{"formula": "WO3", "sg": "Pm-3m", "xc": "PBE", "lowest Γ-point phonon frequency excluding acoustic modes (imaginary reported as negative) [1/cm]": -276.1}
{"formula": "cubic ordered AlP0.25As0.75", "sg": "P-43m, #215", "xc": "GFN1-xTB (tight binding)", "bulk modulus K [GPa]": 69}
{"formula": "cubic BiMgSr2O6", "sg": "Fm-3m, #225", "xc": "r²SCAN", "remark": "without LO-TO splitting", "ω_max(Γ) [1/cm]": 719}
{"formula": "wurtzite boron monophosphide", "xc": "PBE", "harmonic average of the effective mass of holes over crystal directions [m₀]": 0.361, "G_VRH [GPa]": 162.3, "Young's modulus (Voigt–Reuss–Hill average) [GPa]": 365.2, "elastic modulus C11 [GPa]": 401.8, "elastic modulus C12 [GPa]": 57.36, "experiment": "BP (F-43m): shear modulus = 136 GPa, Young's modulus = 324 GPa"}